Calculated properties

amorphous mixed oxide of indium, gallium and zinc in the atomic proportions 3:1:2, O atom (bonded to 3 In and 1 Ga; 3.06 Å from the defect) at an O vacancy holding one H (charge -1; as H on metal; the missing O was bonded to 2 In, 1 Ga and 1 Zn; nearest metals Zn at 1.9 Å, Ga at 2.0 Å, In at 2.1 Å, In at 2.4 Å and Ga at 3.4 Å); r²SCAN (remark: such values missed their lab check; a learned potential made the glass; it may ionize in a larger cell; metals trap two of the electrons, and in HSE06 such forms are almost never as stable as charge +1); oxygen-17 quadrupolar coupling C_Q: -1.20 MHz; quadrupolar asymmetry: 0.59
amorphous indium-zinc oxide (2:1 In:Zn), O atom (bonded to 3 In and 1 Zn; 3.47 Å from the defect) at an O vacancy holding two H (charge +2; as one H on metal and a hydroxyl; the missing O was bonded to 2 In and 2 Zn; nearest metals In at 2.0 Å, Zn at 2.1 Å, In at 2.7 Å, Zn at 3.3 Å and Zn at 3.4 Å); LAK on r2SCAN geometries (remark: such values missed their lab check; a learned potential made the glass); oxygen-17 quadrupolar coupling C_Q: -2.00 MHz
niobium disilicide [P6222], Si randomly substituted for Nb, 3.2 per 100 lattice sites, or 10% of the Nb sites; r2SCAN on PBEsol geometries (remark: many defects may have changed form on relaxing); density of states at the Fermi level: 0.31 states/(eV atom)
clean Rh(111) surface, surface Rh atom (bonded to 9 Rh, and to Cl and Ta of the adsorbate; 0.2 Å above the adsorbate-free surface's top heavy atom; one of 2 alike) beside intact adsorbed TaCl5, coverage 1.01 per nm²; r2SCAN ΔSCF on r2SCAN+rVV10 geometries (remark: its lab check passed, but had no case like this); Rh 3d5/2 core-level binding energy relative to E_F (calibrated against one experimental peak): 307.03 eV; Rh 3d5/2 relative binding energy (substrate line set to zero): -0.19 eV; initial-state Rh 3d5/2 chemical shift referenced to the substrate signal: -0.31 eV; core-hole screening contribution to the Rh 3d5/2 BE shift relative to the substrate signal: 0.12 eV
bare TiN(100), Ru atom (in O3Ru; bonded to 3 O, and to N of the surface) of the adsorbed product of the step RuO4 → RuO3* + O*, coverage 0.86 per nm²; RPBE ΔSCF on r2SCAN+rVV10 geometries (remark: its lab check passed, but had no case like this; may be in another magnetic state; its calibration, in a metal, may not carry over; the product may have lower forms; less sure for a transition metal in a compound); Ru 3d5/2 core-level binding energy relative to E_F (calibrated against one experimental peak): 279.81 eV
Br loss from SiBrCl2* to give SiCl2* and Br* on Si-terminated C49-TiSi2(021) (a axis shortest, b axis longest); r2SCAN+rVV10//rev-vdW-DF2 (remark: not checked against measurements); ΔE_rxn (species adsorbed separately): -0.77 eV
h-BN-like AlN with 16.7% Gd substitution on the cation sublattice, layers constrained to be planar, clamped to the wurtzite phase's (0001) plane at +1% biaxial strain, one quasi-random Al40Gd8N48 cell; r²SCAN (remark: not checked against measurements); a lattice parameter: 3.265 Å; cell length c: 4.710 Å
native cobalt oxide, modelled as wurtzite CoO(0001) with 5.7 bridging OH/nm², reaction Ru(EtCp)2 → C14H17Ru* + H* (by C-H scission; Ru(EtCp)2 = bis(ethylcyclopentadienyl)ruthenium) at a full inhibitor layer of butanethiol (bound by BuSH + OH* → C4H9S* + H2O; 5.7 per nm²), less one molecule per cell,, 1.40 nm² cell, gas at 10 Pa; transition-state theory on rev-vdW-DF2//r2SCAN+rVV10 (remark: not checked against measurements; from a constrained structure, not a true saddle; the final products' energy is unknown; this method nearly closes the oxide's gap; with estimated vibrations); log10 of the site-normalised net rate (s⁻¹) at 150 °C, parallel reactions not considered: -34.0; log10 of the site-normalised net rate (s⁻¹) at 250 °C, parallel reactions not considered: -27.8; log10 of the site-normalised net rate (s⁻¹) at 350 °C, parallel reactions not considered: -23.5
CHC(C)O on Mo(110); rev-vdW-DF2 (remark: this method missed its lab check); energy of formation from CH4(g), H2O(g) and H2(g): 2.91 eV
SiH2I2 adsorbed on Mo/Si-terminated tetragonal MoSi2(110); r2SCAN+rVV10//rev-vdW-DF2 (remark: the same calculation in rev-vdW-DF2 missed its lab check on binding energies); Gibbs free energy change on adsorption (harmonic) at 200 °C and 10 Pa: -1.48 eV; Gibbs free energy change on adsorption (harmonic) at 300 °C and 10 Pa: -1.21 eV; Gibbs free energy change on adsorption (harmonic) at 400 °C and 10 Pa: -0.96 eV
bare wurtzite ZnO(10-10), ordered monolayer of the phosphonic acid C4H11O3P (R-PO(OH)2 → RPO3H* + H*, R = butyl, H* on a surface anion); optB88-vdW on rev-vdW-DF2 geometries (remark: not checked against measurements; a small difference, which magnifies errors; at one density or more, protons moved, so the layer isn't quite the equation's product); reaction energy per additional molecule as coverage goes from 2.39 to 2.98 nm⁻² (negative if favourable): -3.6 eV
bare zinc-blende ZnS(110), recoil ejection of S from the surface, kick along the outward normal to the S atom, which has 3 S-Zn bonds to the surface and lies 0.01 Å below the highest atom, 1.22 nm² cell at 0 K, one trajectory after a recoil of 7.819 eV; r2SCAN molecular dynamics; potential energy gained by the system at time 7.97 fs: 0.79 eV; potential energy gained by the system at time 16.72 fs: 2.48 eV; potential energy gained by the system at time 25.25 fs: 3.96 eV; potential energy gained by the system at time 38.03 fs: 5.23 eV; potential energy gained by the system at time 54.18 fs: 5.81 eV; potential energy gained by the system at time 77.17 fs: 6.27 eV
Si(100)-(2×1), with one F on each dimer atom, etch step F2(g) → F (on a further Si and a further Si) + F (on the site's own Si), with the surface's Si-Si parted (the first reaction of F2 near the Si-Ge back bond of (*Ge)2SiF2; once the site has reacted with 1 F2; Ge in place of three of the site's Si neighbours), 1.18 nm² cell; transition-state theory on rev-vdW-DF2//r2SCAN+rVV10 (remark: r2SCAN+rVV10 missed its lab check on barriers; another bond may react more easily; the saddle may be that of another motion); log10(rate/s⁻¹) per free site, from the gas at 1 Torr and 25 °C: 3.0; log10(rate/s⁻¹) per free site, from the gas at 1 Torr and 250 °C: 3.1; log10(rate/s⁻¹) per free site, from the gas at 1 Torr and 600 °C: 3.3
gas-phase reaction W((CH3)3CN)2(N(CH3)2)2 → WH((CH3)3CN)2(N(CH3)2) + CH3NCH2; RPBE//PBE0-D3(BJ) (remark: not checked against measurements); ΔH_rxn at 298 K: 109.4 kJ mol⁻¹
Al2Lu intermetallic [Fd-3m], antisite mixing between the sublattices, long-range order parameter 0.76, where 1 is ordered and 0 random; GGA-PBEsol; d_min(Lu–Lu): 2.80 Å; minimum Lu–Al nearest-neighbor distance: 2.75 Å; d_min(Al–Al): 2.56 Å
hydroxyl-terminated α-Al2O3(0001), 15.3 bridging OH per nm², reaction O-H* + ZrCp(NMe2)3 → O-Zr(C5H5)(NMe2)2* + HNMe2 (first ligand exchange), 1.37 nm² cell; HSE06-D3(BJ)//r2SCAN+rVV10 (remark: not checked against measurements; includes a rearrangement after desorption); energy required to desorb the gaseous product: -0.54 eV
amorphous mixed oxide of indium, gallium and zinc in the atomic proportions 1:1:4, O atom (neighbours Ga at 1.92 Å (which has 4 O), Zn at 2.02 Å (4 O), Zn at 2.03 Å (3 O), Zn at 2.10 Å (5 O); 2.88 Å from the defect) at an O vacancy (charge +1; the missing O was bonded to 1 In and 3 Zn; nearest metals Zn at 1.7 Å, Zn at 1.9 Å, In at 2.1 Å, Zn at 2.5 Å and Ga at 3.6 Å); HSE06 on r2SCAN geometries (remark: not checked against measurements; a learned potential made the glass; it may ionize in a larger cell; this form is never the stable one in HSE06); Fermi contact coupling A_iso of ¹⁷O: -59.1 MHz; ¹⁷O hyperfine tensor eigenvalue closest to zero: -51.2 MHz; ¹⁷O HFC tensor principal value of intermediate magnitude: -51.6 MHz; principal ¹⁷O hyperfine coupling constant of largest magnitude: -74.6 MHz
rhombohedral lanthanum aluminate, Ru_Al; HSE; most positive thermodynamically stable charge state: 2 e; lowest stable charge state: -1 e
amorphous SiO2 with 4.1 OH per nm², reaction AlMe3 → AlC2H6* + CH3* (AlMe3 = trimethylaluminium), 1.45 nm² cell; r2SCAN+rVV10 (remark: not checked against measurements; one patch of a glass that a learned potential made; the slab has a lower form); energy of the adsorbed products relative to the separated reactants: -2.67 eV
polar o-HfO2 with 3.12% of the cations replaced by Sr and 1.56% of the O sites left vacant as compensation, stress-free, one quasi-random Hf31SrO63 cell, uniform polarization reversal with the polar and spacer layers swapping roles; GGA-PBEsol (remark: not checked against measurements; another path to the same state is lower); ferroelectric switching energy barrier: 95.8 meV per formula unit
amorphous In-Ga-Zn oxide (In:Ga:Zn = 5:1:6), O atom (bonded to 4 In; 2.32 Å from the defect) at interstitial H (charge +1; as a hydroxyl; nearest metals Zn at 2.3 Å, Zn at 2.5 Å, In at 2.5 Å, In at 2.7 Å and In at 2.9 Å); r²SCAN (remark: not checked against measurements; a learned potential made the glass; without the cell's charged background, about 0.2 eV higher per unit of positive charge; with the core hole its sign may differ); O 1s binding energy shift in the initial-state approximation, relative to the O mean in the pristine film: 0.14 eV; change in the atom's initial-state O 1s binding energy on introducing the defect: 0.06 eV
surface reaction TiH(CH3)Cl2(ads) + H(ads) → Ti(CH3)Cl2(ads) + H2(ads) on γ-TiAl(110), Al-terminated; harmonic transition-state theory on r2SCAN+rVV10//rev-vdW-DF2 (remark: the same calculation in rev-vdW-DF2 missed its lab check on barriers; the saddle is only one stage's, and another may be higher; DFT didn't follow the whole path; the slab's lower magnetic state isn't used); log10 of the forward reaction rate per site in s⁻¹ at unit coverages and 200 °C: -3.4; log10 of the forward reaction rate per site in s⁻¹ at unit coverages and 300 °C: -0.4; log10 of the forward reaction rate per site in s⁻¹ at unit coverages and 400 °C: 1.7
wurtzite Al0.75Sc0.25N with Zr on 6.25% of the cation sites and compensating vacancies on 2.08% of the cation sites, (0001) film at -3% biaxial strain, one quasi-random Al32Sc12Zr3N48 cell; r2SCAN+rVV10 (remark: this method missed its lab check); ε_∞ perpendicular to c: 5.03; ε_∞,∥: 5.28
interstitial F in a stack of amorphous SiO2 between Ru(0001) electrodes with 1.1 more O per nm², 3.5 Å inside the electrode from interface 2, 10.5×10¹³ per cm²; HSE (remark: one site in one model; run without spin; only its sign was checked against measurements); change in n-type Schottky barrier height, ΔSBH_n (positive with rising EWF): -0.01 eV
reaction Ni(CH3CH(CH3)NCHCHNC(CH3)CH3)(iPr-dad)* → Ni(iPr-dad)* + CH3CH(CH3)NCHCHNC(CH3)CH3* on Ni/Si-terminated NiSi(111), iPr-dad: 1,4-diisopropyl-1,4-diazabutadiene; optB88-vdW//rev-vdW-DF2 (remark: this method puts whole depositions too far uphill; the surface itself rearranges); ΔE_rxn (species adsorbed separately): -1.28 eV
InGaZnO4 in a low-density amorphous state at 5.24 g/cm³, O atom (bonded to 1 Ga and 3 Zn at 1.84 to 2.03 Å), defect-free, quenched sample 5; r²SCAN (remark: such values missed their lab check; a learned potential made the glass); oxygen-17 quadrupolar coupling C_Q: 2.31 MHz; quadrupolar asymmetry: 0.58
gaseous ScI2, name: scandium diiodide; ωB97M-V//ωB97X-D3(BJ) (remark: not checked against measurements; spin-contaminated); adiabatic EA: 1.70 eV
interstitial C at the (112)[1-10] symmetric tilt grain boundary in θ-CuAl2, 1.21 solute atoms per nm²; RPBE (remark: not checked against measurements; may include another fault beside the boundary; a lower structure may exist); E_seg (best site, relative to the matching site in bulk CuAl2, negative if bound): -0.28 eV
Ru(0001) slab with an ordered (2×2) overlayer of O adatoms in threefold hcp positions (¼ monolayer), Br atom (bonded to Hf) of intact adsorbed HfBr4, coverage 0.99 per nm²; r2SCAN on r2SCAN+rVV10 geometries (remark: partly dissociated, with a bond stretched by over 18%; a bond of the surface opens); ground-state Bader charge of Br: -0.57 e; final-state partial charge on Br from Bader analysis, including the charge of the core hole: 0.05 e; gain in QTAIM electron population of the adsorbate due to the core hole (exaggerates the charge transfer): 0.74
the reaction SiH2N(CH3)2* → N(CH3)2* + SiH2* on Ru/Si-terminated CsCl-type RuSi(110); harmonic transition-state theory on rev-vdW-DF2 (remark: this method missed its lab check on barriers; the saddle has no imaginary mode on a rigid slab); log₁₀ of the forward rate constant k_f (s⁻¹) at 200 °C: 1.5; log₁₀ of the forward rate constant k_f (s⁻¹) at 300 °C: 3.6; log₁₀ of the forward rate constant k_f (s⁻¹) at 400 °C: 5.1; log10 of the site-normalized backward rate constant in s⁻¹ at unit coverages, 300 °C: 11.4
gaseous BaCl, name: barium monochloride; binary-encounter-Bethe (BEB) theory on Hartree-Fock orbitals with an ωB97M-V threshold (remark: not checked against measurements; too low, as an outer core shell is left out); ⟨σ_ion v⟩ for Maxwellian electrons at kT_e = 2 eV: 6.8e-15 m³/s; ⟨σ_ion v⟩ for Maxwellian electrons at kT_e = 3 eV: 2e-14 m³/s; ⟨σ_ion v⟩ for Maxwellian electrons at kT_e = 5 eV: 5.5e-14 m³/s; ⟨σ_ion v⟩ for Maxwellian electrons at kT_e = 10 eV: 1.4e-13 m³/s
gaseous WFCl2⁺, triplet, cation of: dichlorofluorotungsten; PBE0-D3(BJ)//ωB97X-D3(BJ) (remark: the singlet is spin-contaminated, so the true gap may differ much; a ground state's spin is unsure); singlet–triplet electronic energy gap (E_S − E_T): 0.14 eV